{"compound": "a Ge dangling bond (backed by three Ge) near the interface of GeO2 on Ge(001)", "system": "1.4 Å into the Ge from interface 2", "method": "HISS", "remark": "one site in one model; the same calculation in HSE06 failed its lab check on Si and SiC", "0/-1 trap level above the germanium valence band edge [eV]": 0.36}